Computed values

MoSeTe (P-6m2, no. 187) / HSE06@PBE / calculated band gap: 1.1 eV
ZrSn3S8, sheet / r2SCAN / calculated band gap: 1.1 eV
ordered Na0.5Li0.5NbO3 (R3, no. 146) / HSE06@PBE / calculated band gap: 5.1 eV
zinc-blende GaAs (F-43m, no. 216) / r2SCAN0 / calculated band gap: 1.8 eV; vs expt.: band gap 1.43 eV (zincblende)